Simulation summary

HfAl3 on GaN(0001) was studied in DFT-r2SCAN, where its interfacial energy σ equals -0.66 J/m².